Calculated properties

crystal & space group & functional & V_zz(Ga) [10²¹ V/m²] & EFG asymmetry parameter η at Ga & pure quadrupole resonance frequency of ⁶⁹Ga [MHz] & Ga-69 QCC [MHz] \\
\hline
trigonal ammonia gallane (Ga(NH₃)H₃) & No. 147 & r2SCAN & 16.21 & 0.00 & 33.51 & 67.01 \\